{"compound": "WCl5 on H-precovered Ru(0001) at one monolayer, H in fcc hollows", "system": "coverage 0.99 × 10¹⁴ cm⁻², molecular state", "method": "vdW-DF2", "remark": "not checked against measurements", "ΔE_ads (negative means binding) [eV]": -0.52}